First-principles data

We ran r2SCAN on the (231) surface of tetragonal WTa₄ (space group I4/m) and found that its specific surface energy is 2.92 J/m².
We ran r2SCAN on Ta4CN (space group C2/m) and found that its mean atomic volume is 13.6 Å3/atom.
We ran r2SCAN on orthorhombic Pt₄Ba₃As₄ (space group Immm) and found that its incompressibility is 82 GPa.
When orthorhombic PdCuO₂ (space group Pmmm) is calculated with r2SCAN, the incompressibility is 174 GPa.
We ran r2SCAN on tetragonal Ga₂FeSe₄ (space group I-4) and found that its incompressibility is 41 GPa.
When the (110) surface of tetragonal Sn₂BeMgAs₄ (space group I-4) is calculated with r2SCAN+rVV10, the specific surface energy is 0.84 J/m².
When hexagonal ordered Hg₀.₂₅Cd₀.₇₅ (space group P6₃/mmc) is calculated with r2SCAN+rVV10, the density is 10.33 g/cm3, the formation energy ΔE_cp relative to the most competing phases is 4 meV per atom, the atomisation energy per atom is 1.19 eV atom⁻¹ and the density of states at the Fermi level is 0.28 per eV per atom.
We ran the study of a defect (r2SCAN+rVV10, against HSE06's band edges) on interstitial Ga in SnSe5 (space group C2/m) and found that its defect formation energy at mid-gap under the most favorable growth conditions is 0.15 eV and its interstitial formation energy at mid-gap (elemental reference) is -1.58 eV.
We ran HSE06 on orthorhombic HfGeTe₃ (space group Pnma) and found that its formation enthalpy is -0.62 eV atom⁻¹.
We ran r2SCAN on the (111) surface of cubic SnGa₄S₄ (space group Pa-3) (remark: may be polar) and found that its specific surface energy is 0.72 J/m².
We ran r2SCAN on the (112) surface of orthorhombic Fe₂VB₄ (space group Immm) and found that its specific surface energy is 2.32 J/m².
We ran revTPSS on TiN and found that its magnetic moment is 0.00 Bohr magnetons per atom.